Simulation summary

Formula	Case	Method	Remark	Core-level Ru 3d5/2 binding energy (from the Fermi level, calibrated to one measured line) [eV]	Core-level Ru 3d5/2 binding-energy shift (relative to the substrate's own line) [eV]
pristine Ru(0001)	surface Ru atom (bonded to 9 Ru, and to N of the adsorbate; 0.2 Å above the adsorbate-free surface's top heavy atom; one of 3 alike) beside intact adsorbed ZrCp(NMe2)3, coverage 0.99 per nm²	RPBE ΔSCF on r2SCAN+rVV10 geometries	its lab check passed, but had no case like this	279.80	-0.19